{"formula": "amorphous InGaZnO4 of low density (4.75 g/cm³)", "case": "O atom (bonded to 2 In and 2 Ga at 1.86 to 2.19 Å), defect-free, quenched sample 5", "xc": "HSE06 on r²SCAN geometries", "remark": "such values missed their lab check; a learned potential made the glass; the sign means little, as η is near 1", "C_Q(¹⁷O) [MHz]": -2.43}